Calculations on a (001) slab of HfSiTe (hafnium silicon telluride) (P4/nmm, no. 129) with r²SCAN+rVV10 yield an electron work function of 4.81 eV.